First-principles data

PBE+D3 predicts that the c-Na$_{3}$PS$_{4}$ (001) surface (d$_{slab}$ = 13.8 Å) has an ionization energy of 5.85 eV.
SCAN predicts that a two-dimensional structure of BiSbTe$_{3}$ (space group No. 160) (2 monolayers) has an ionization energy of 4.91 eV.
vdW-DF2 predicts that the CdSb-type ZnAs (010) surface (d$_{slab}$ = 7.3 Å) has an ionization energy of 5.09 eV.
AM05 predicts that a (10-10)-oriented slab of zinc oxide ZnO (approximately 8 Å thick) has an ionization energy of 5.90 eV.
LDA gives the ordered Sn$_{0.5}$Ge$_{0.5}$O$_{2}$ (100) surface (space group No. 113) (d$_{slab}$ = 7.0 Å) an ionization energy of 8.29 eV.
HSE06@PBE gives the (11-20) surface of CuPt-ordered Ga2PAs (space group R3m) (11.8 Å film) an ionization energy of 5.46 eV.
PBEsol+D3(BJ) gives the (101) facet of argutite (GeO$_{2}$) (d$_{slab}$ = 9.7 Å) an ionization energy of 7.35 eV.
Experiment gives GaAs (F-43m) an ionisation energy of 5.47 eV (vacuum-cleaved surface). HSE06@PBE gives the (11-20) surface of wurtzite GaAs (space group P63mc) (8.0 Å film) an ionization energy of 5.53 eV.
PBEsol predicts that the ordered Al$_{0.75}$In$_{0.25}$As$_{0.25}$Sb$_{0.75}$ (11-20) surface (space group No. 160) (d$_{slab}$ = 4.3 Å) has an ionization energy of 4.29 eV.
vdW-DF-C09 predicts that the orthorhombic SrHfO$_{3}$ (100) surface (space group No. 62) (d$_{slab}$ = 8.7 Å) has an ionization energy of 5.60 eV.
PBEsol+SOC predicts that a two-dimensional structure of zirconium fluoride ZrF$_{2}$ has an ionization energy of 4.23 eV.
PBEsol predicts that the (001) surface of ramsdellite MnO2 (space group Pnma) (9.2 Å film) (remark: not the ground state) has an ionization energy of 6.48 eV.